{"compound": "Te2SeO7", "space_group": "#31", "method": "r2SCAN+rVV10", "mean Bader charge (Te) [e]": 2.53, "mean Bader charge (Se) [e]": 2.96, "mean Bader charge (O) [e]": -1.15}